Calculations on the TaI + I⁻ channel of DEA to gaseous TaI2 with B2GP-PLYP-D3(BJ)//ωB97X-D3(BJ) (remark: not checked against measurements; a ground state's spin is unsure) yield a thermodynamic threshold (T = 0 K) of 1.24 eV.

Calculations on the gas-phase ion-pair formation e⁻ + [LiBr]2 → LiBr⁺ + LiBr⁻ + e⁻ with PBE0-D3(BJ)//ωB97X-D3(BJ) (remark: not checked against measurements) yield a thermodynamic threshold (T = 0 K) of 10.34 eV.

With PBE0-D3(BJ)//ωB97X-D3(BJ), we obtain for electron-attachment-induced fragmentation of gaseous Hf(NH2) into NH2⁻ and a neutral hafnium atom (remark: not checked against measurements; an atom's spin-orbit lowering may be too small) a thermodynamic threshold (T = 0 K) of 3.83 eV.

Calculations on the gas-phase dissociative electron attachment e⁻ + Mg(tBu)Cl → MgCl + tBu⁻ with r2SCAN-D4//ωB97X-D3(BJ) (remark: not checked against measurements) yield a thermodynamic threshold (T = 0 K) of 1.91 eV.

With ωB97M-V//ωB97X-D3(BJ), we obtain for the gas-phase dissociative electron attachment e⁻ + WCp(NO) → W(NO) + Cp⁻ (remark: not checked against measurements; a ground state's spin is unsure; spin-contaminated) a thermodynamic threshold (T = 0 K) of 2.57 eV.

With B2GP-PLYP-D3(BJ)//ωB97X-D3(BJ), we obtain for the gas-phase ion-pair formation e⁻ + CrI3 → CrI2⁺ (rearranged) + I⁻ + e⁻ (remark: not checked against measurements; spin-contaminated) a thermodynamic threshold (T = 0 K) of 7.78 eV.

With r2SCAN-D4//ωB97X-D3(BJ), we obtain for the reaction Co(CO)2(NO)(N2)(g) + e⁻ → Co(CO)2(NO)⁺(g) + N2(g) + 2e⁻ (remark: not checked against measurements) a thermodynamic threshold (T = 0 K) of 8.93 eV.

Calculations on the gas-phase dissociative electron attachment e⁻ + EtCOOH → CH3CHC(O)OH + H⁻ (parent molecule: propionic acid) with PBE0-D3(BJ)//ωB97X-D3(BJ) (remark: not checked against measurements) yield a thermodynamic threshold (T = 0 K) of 3.17 eV.

With B2GP-PLYP-D3(BJ)//ωB97X-D3(BJ), we obtain for dissociative electron capture by gaseous RuH2(PF3)3 to form the RuH2(PF3)2⁻ anion and neutral PF3 (remark: not checked against measurements) a thermodynamic threshold (T = 0 K) of -0.10 eV.

Calculations on the gas-phase dissociative ionization e⁻ + SeCl(SMe) → Se(SMe)⁺ + Cl + 2 e⁻ with PBE0-D3(BJ)//ωB97X-D3(BJ) (remark: not checked against measurements) yield a thermodynamic threshold (T = 0 K) of 10.92 eV.

With B2GP-PLYP-D3(BJ)//ωB97X-D3(BJ), we obtain for the gas-phase dissociative ionization e⁻ + SnH2(OMe)2 → SnH2(OMe) + OCH3⁺ (rearranged) + 2 e⁻ (remark: not checked against measurements) a thermodynamic threshold (T = 0 K) of 10.55 eV.

Calculations on the gas-phase dissociative electron attachment e⁻ + ZnMe(CH2SiMe3) → Zn(CH2SiMe3) + CH3⁻ with r2SCAN-D4//ωB97X-D3(BJ) (remark: not checked against measurements) yield a thermodynamic threshold (T = 0 K) of 3.05 eV.

With PBE0-D3(BJ)//ωB97X-D3(BJ), we obtain for the gas-phase dissociative electron attachment e⁻ + GeEt3Cl → GeEt3⁻ + Cl (remark: not checked against measurements) a thermodynamic threshold (T = 0 K) of 3.29 eV.

Calculations on the polar dissociation of an isolated SbH2F molecule to SbHF⁺ and H⁻ by electron impact with r2SCAN-D4//ωB97X-D3(BJ) (remark: not checked against measurements) yield a thermodynamic threshold (T = 0 K) of 10.80 eV.

Calculations on the gas-phase dissociative ionization e⁻ + SrMe2 → SrMe + CH3⁺ + 2 e⁻ with CCSD(T)//ωB97X-D3(BJ) (remark: not checked against measurements) yield a thermodynamic threshold (T = 0 K) of 11.77 eV.

With CCSD(T)//ωB97X-D3(BJ), we obtain for the gas-phase dissociative ionization e⁻ + AuMe(N2) → Au(N2)⁺ (rearranged) + CH3 + 2 e⁻ (remark: not checked against measurements) a thermodynamic threshold (T = 0 K) of 11.31 eV.

Calculations on the gas-phase dissociative electron attachment e⁻ + AlH2(iBu) → AlH2 + iBu⁻ with B2GP-PLYP-D3(BJ)//ωB97X-D3(BJ) (remark: not checked against measurements) yield a thermodynamic threshold (T = 0 K) of 3.27 eV.

With B2GP-PLYP-D3(BJ)//ωB97X-D3(BJ), we obtain for the gas-phase ion-pair formation e⁻ + Ru(EtCp)Me(CO) → RuMe(CO)⁺ + EtCp⁻ + e⁻ (remark: not checked against measurements) a thermodynamic threshold (T = 0 K) of 10.01 eV.

With B2GP-PLYP-D3(BJ)//ωB97X-D3(BJ), we obtain for the electron-induced loss of a singly charged fluorine cation from gas-phase TaF2 leaving neutral TaF and 2 free electrons (remark: not checked against measurements; a ground state's spin is unsure; spin-contaminated) a thermodynamic threshold (T = 0 K) of 23.97 eV.

Calculations on the gas-phase ion-pair formation e⁻ + iPr-amd → (CH3)2CHNC(CH3)N⁻ + iPr⁺ + e⁻ (parent molecule: the neutral radical of the N,N'-diisopropylacetamidinato ligand) with ωB97M-V//ωB97X-D3(BJ) (remark: not checked against measurements) yield a thermodynamic threshold (T = 0 K) of 8.51 eV.

With CCSD(T)//ωB97X-D3(BJ), we obtain for the gas-phase dissociative electron attachment e⁻ + GaMe(CF3) → GaMe + CF3⁻ (remark: not checked against measurements) a thermodynamic threshold (T = 0 K) of -0.36 eV.

Calculations on the electron-induced loss of a singly charged iodine cation from gas-phase GaClI2 leaving neutral GaClI and 2 free electrons with PBE0-D3(BJ)//ωB97X-D3(BJ) (remark: not checked against measurements) yield a thermodynamic threshold (T = 0 K) of 13.18 eV.

Calculations on the GeO + Br⁻ channel of DEA to gaseous GeOBr with PBE0-D3(BJ)//ωB97X-D3(BJ) (remark: not checked against measurements) yield a thermodynamic threshold (T = 0 K) of -2.14 eV.

Calculations on the CHF2CHF + H⁻ channel of DEA to gaseous CH2FCHF2 (parent molecule: 1,1,2-trifluoroethane) with CCSD(T)//ωB97X-D3(BJ) (remark: not checked against measurements) yield a thermodynamic threshold (T = 0 K) of 3.59 eV.